Calculated properties

compound	space group	method	result
Br4 Cs2 I2 Pd1	I4/mmm	HSE06 hybrid DFT	computed band gap 1.21 eV
Br1 Cl1 Sb2 Se2	P3m1	r2SCAN+rVV10	mean electron effective mass 0.34 electron masses